| Formula | Space group | Case | Functional | Remark | Result |
|---|---|---|---|---|---|
| 3C-SiC | F-43m | B on C's site next to B on Si's site, 3C polytype, charge +1, spin 1/2, about Cs symmetry, nucleus: Si with 3 C at 1.87 to 1.90 Å and 1 B at 1.93 Å, 1.93 Å from the atom with the most spin | DD-PBE0 on HSE06 geometries | probably depends on the cell's size | net spin on the atom (in its Voronoi cell) 0.002 electrons |
| ordered Hf0.5Zr0.5O2 | Pc | Zn_{Hf} center, polar orthorhombic phase, Hf and Zr in alternate (001) planes, charge -1, spin 1/2, about C1 symmetry, nucleus: Hf with 7 O at 2.02 to 2.26 Å, 2.26 Å from the atom with the most spin | r2SCAN on HSE06 geometries | this charge is never the stable one | net spin on the atom (in its Voronoi cell) -0.012 electrons |
| hexagonal La2O3 | P-3m1 | Cr on La's site, charge +1, spin 1, about C3v symmetry, nucleus: La with 7 O at 2.36 to 2.67 Å, 3.98 Å from the atom with the most spin, mean of 6 alike | PBEsol on HSE06 geometries | - | net spin on the atom (in its Voronoi cell) 0.002 electrons |
| monoclinic HfO2 | - | W_{Hf}–Lu_{Hf}, charge -1, spin 1, about C1 symmetry, nucleus: Hf with 7 O at 2.04 to 2.24 Å, 3.41 Å from the atom with the most spin | DD-PBE0 on HSE06 geometries | - | net spin on the atom (in its Voronoi cell) 0.006 electrons |
| m-ZrO2 | - | Ta_{Zr}–Cl_{O}, charge +1, spin 1/2, on the O site with 3 Zr at a mean 2.09 Å, about C1 symmetry, nucleus: Zr with 7 O at 2.04 to 2.25 Å, 3.34 Å from the atom with the most spin | DFT-HSE06 | - | net spin on the atom (in its Voronoi cell) 0.013 electrons; net s spin on the atom (in its PAW sphere) 0.003 electrons; net d spin on the atom (in its PAW sphere) 0.009 electrons |
| HfSiO4 | I4_1/amd | Y_{Hf}–N_{O}, charge 0, spin 1, about Cs symmetry, nucleus: Hf with 7 O at 2.04 to 2.30 Å and 1 N at 2.23 Å, 2.23 Å from the atom with the most spin | DFT-HSE06 | - | net spin on the atom (in its Voronoi cell) -0.017 electrons; net s spin on the atom (in its PAW sphere) -0.001 electrons; net p spin on the atom (in its PAW sphere) -0.002 electrons; net d spin on the atom (in its PAW sphere) -0.017 electrons |
| diamond cubic Si | - | Se_{Si}–B_{Si}, charge 0, spin 1/2, about Cs symmetry, nucleus: Si with 3 Si at 2.34 to 2.35 Å and 1 Se at 2.53 Å, with the most spin, mean of 2 alike | r2SCAN on HSE06 geometries | probably depends on the cell's size | net spin on the atom (in its Voronoi cell) 0.112 electrons |
| zinc-blende GaAs | F-43m | Co_{i} center, charge +1, spin 1, about Td symmetry, nucleus: Co with 4 Ga at 2.57 Å and 6 As at 2.83 Å, part of the defect and with the most spin | r2SCAN on HSE06 geometries | - | net spin on the atom (in its Voronoi cell) 1.823 electrons |
| alpha-quartz SiO2 | - | Hf_{Si}–Hf_{Si}, charge +1, spin 1/2, about C1 symmetry, nucleus: Si with 4 O at 1.60 to 1.61 Å, 3.29 Å from the atom with the most spin | r2SCAN on HSE06 geometries | - | net spin on the atom (in its Voronoi cell) 0.000 electrons |
| rutile SnO2 | P42/mnm | Tc on Sn's site, charge +2, spin 1/2, about D2h symmetry, nucleus: Sn with 6 O at 2.04 to 2.14 Å, 3.21 Å from the atom with the most spin, mean of 2 alike | PBEsol on HSE06 geometries | - | net spin on the atom (in its Voronoi cell) 0.023 electrons |
| zinc-blende Si0.5Ge0.5 | - | Cd_{Si} center, an ordered alloy, charge 0, spin 1, about C3v symmetry, nucleus: Ge with 3 Si at 2.36 to 2.38 Å and 1 Cd at 2.60 Å, with the most spin, mean of 3 alike | PBEsol on HSE06 geometries | the ground state is unsure; probably depends on the cell's size | net spin on the atom (in its Voronoi cell) 0.155 electrons |
| alpha-Al2O3 | R-3c | Ag_{Al} center, charge 0, spin 1, about C3 symmetry, nucleus: Al with 6 O at 1.82 to 1.99 Å, 3.25 Å from the atom with the most spin, mean of 3 alike | PBEsol on HSE06 geometries | - | net spin on the atom (in its Voronoi cell) 0.001 electrons |
| beta-Si3N4 | P6_3/m | Mg_{Si}–C_{Si}, charge -1, spin 1/2, about C1 symmetry, nucleus: Si with 4 N at 1.70 to 1.74 Å, 1.7 Å from the atom with the most spin | DFT-HSE06 | - | net spin on the atom (in its Voronoi cell) 0.008 electrons; net s spin on the atom (in its PAW sphere) -0.003 electrons; net p spin on the atom (in its PAW sphere) -0.004 electrons; net d spin on the atom (in its PAW sphere) 0.008 electrons |
| wurtzite GaN | P63mc | Al on Ga's site next to Mn on Ga's site, charge -1, spin 5/2, about C1 symmetry, nucleus: Mn with 4 N at 2.07 to 2.08 Å, part of the defect and with the most spin | DD-PBE0 on HSE06 geometries | - | net spin on the atom (in its Voronoi cell) 4.525 electrons |